DFT results

1. Ru2GaAl (Fm-3m): PBEsol calculated band-gap energy 0.00 eV
2. ordered AgZnAl₀.₅Ga₀.₅Te₃ (P1): mBJ conduction-band effective mass 0.18 m_0
3. Rb₂LiIrI₆ (P-3m1), at 2 GPa: LDA calculated band-gap energy 1.16 eV
4. Zn₃ScAlS₆ (R3m): rVV10 calculated minimum direct energy gap 1.201 eV